Computed values

Q: What does r2SCAN+rVV10 give for wurtzite-structure AlN containing 12.5 at.% gallium and 12.5 at.% lutetium relative to total cations (σ = 0, single SQS configuration, Al36Ga6Lu6N48)?
A: The mean Bader charge on Al atoms is 2.50 e.

Task: estimate the r2SCAN+rVV10 result for B-Lu co-doped h-BN-like AlN (16.7% B, 16.7% Lu of cation sites), constrained to be planar (σ = 0, single SQS configuration, Al32B8Lu8N48).
Answer: mean Bader charge on Al atoms 2.50 e, mean Bader charge on B atoms 2.24 e, mean Bader charge on Lu atoms 1.95 e and mean Bader charge on N atoms -2.37 e

Q: What does r2SCAN+rVV10 give for non-polar orthorhombic (Pbcn) Hf0.5Zr0.5O2 with Al on 6.25% of the cation sites and Ta on 6.25% of the cation sites (clamped to the polar phase's (001) plane at -2% biaxial strain, in its own lowest orientation, one quasi-random Hf14Zr14Al2Ta2O64 cell)?
A: The mean Bader charge on Al atoms is 2.60 e, the mean Bader charge on Hf atoms is 2.73 e, the mean Bader charge on Zr atoms is 2.70 e, the mean Bader charge on Ta atoms is 3.05 e and the mean Bader charge on O atoms is -1.36 e.

Task: estimate the r2SCAN+rVV10 result for B-Gd co-doped h-BN-like AlN (12.5% B, 12.5% Gd of cation sites), constrained to be planar (σ = 0, single SQS configuration, Al36B6Gd6N48).
Answer: mean Bader charge on Al atoms 2.51 e, mean Bader charge on Gd atoms 1.88 e, mean Bader charge on B atoms 2.23 e and mean Bader charge on N atoms -2.39 e

Task: estimate the r2SCAN+rVV10 result for cubic zinc-blende Al0.67Sc0.33N with 2.08% of the cations substituted by Zn and 2.08% by Ti (σ = 0, single SQS configuration, Al30Sc16TiZnN48).
Answer: mean Bader charge on Al atoms 2.48 e, mean Bader charge on Sc atoms 1.86 e, mean Bader charge on Zn atoms 1.04 e, mean Bader charge on Ti atoms 2.02 e and mean Bader charge on N atoms -2.24 e

Task: estimate the r2SCAN+rVV10 result for layered hexagonal (held flat) AlN with Mg on 6.25% of the cation sites and W on 2.08% of the cation sites (stress-free, one quasi-random Al44Mg3WN48 cell).
Answer: mean Bader charge on Al atoms 2.53 e, mean Bader charge on Mg atoms 1.71 e, mean Bader charge on W atoms 2.57 e and mean Bader charge on N atoms -2.48 e

Task: estimate the r2SCAN+rVV10 result for anion-site P-doped (4.17%) layered hexagonal AlN, constrained flat (fully relaxed Al48P2N46 supercell).
Answer: mean Bader charge on Al atoms 2.52 e, mean Bader charge on N atoms -2.52 e and mean Bader charge on P atoms -2.48 e

Task: estimate the r2SCAN+rVV10 result for Mg-Ti co-doped h-BN-like AlN (16.7% Mg, 16.7% Ti of cation sites), constrained to be planar (0% biaxial strain relative to the wurtzite phase's (0001) plane, one Al32Mg8Ti8N48 SQS cell).
Answer: mean Bader charge on Al atoms 2.52 e, mean Bader charge on Mg atoms 1.70 e, mean Bader charge on Ti atoms 2.04 e and mean Bader charge on N atoms -2.30 e

Task: estimate the r2SCAN+rVV10 result for rock salt AlN with As on 2.08% of the anion sites (fully relaxed Al48N47As supercell).
Answer: mean Bader charge on Al atoms 2.54 e, mean Bader charge on N atoms -2.54 e and mean Bader charge on As atoms -2.45 e

Task: estimate the r2SCAN+rVV10 result for antipolar Pbca ZrO2:Al (Al on 12.5% of cation sites, compensating O vacancies on 3.12% of O sites), adjacent cation planes normal to c of the polar phase filled with dopant in turn (fully relaxed Zr28Al4O62 supercell).
Answer: mean Bader charge on Al atoms 2.59 e, mean Bader charge on Zr atoms 2.68 e and mean Bader charge on O atoms -1.38 e